## RaNbO3 (space group No. 221), (111) surface plane
DFT (r2SCAN) results
surface energy: 1.38 J/m2

## Tl2Ag2HgZn3As4Se12 (space group No. 1)
DFT (r2SCAN) results
bulk modulus: 30 GPa

## MnVF4 (space group No. 10)
r2SCAN+U results
shear modulus: 22 GPa
Young's modulus: 58 GPa

## Tl2In2Ga2Te9 (space group No. 81), temperature: 300
Boltzmann equation in r2SCAN results
mean width of the phonons, as a share of their frequency, at 300 K by the Boltzmann equation in r2SCAN: 8.91 %

## NaCu2SiS2F3 (space group No. 81), (001) surface plane
DFT (r2SCAN) results
surface energy: 0.05 J/m2

## Cd2GeSiP4 (space group I-4), start: r²SCAN
GW (G0W0 from r2SCAN) results
calculated band gap: 2.16 eV

## AcHO (space group No. 216), temperature: 300
hybrid DFT (HSE06) results
lattice thermal conductivity along c at 300 K by the Boltzmann equation in HSE06: 20.47 W/(m K)

## In3Ir4Sb3Te6 (space group No. 146)
DFT (r2SCAN) results
calculated least direct gap: 0.47 eV

## CeS (space group Fm-3m)
DFT (r2SCAN) results
net magnetic moment: 0.00 μB/atom

## CuPt2O3 (space group Cccm)
r2SCAN+rVV10 results
volume: 12.0 Å³/atom

## Na2PdC4 (space group C2/m)
hybrid DFT (HSE06) results
remark: without LO-TO splitting
highest zone-center phonon frequency: 2050 cm-1

## CdIn4Sn (space group Cmmm)
r2SCAN, from the Fermi surface results
mean plasma frequency: 8.51 eV